First-principles data

When As replacing Si at the Σ11 (113)[1-10] STGB in fluorite-structure NiSi2 (Γ = 1/0.72 atoms/nm²) is calculated with GGA-PBEsol (remark: not checked against measurements), the impurity segregation energy at the most favourable site with respect to a substitutional lattice site in bulk NiSi2 (negative = exothermic) is -0.49 eV.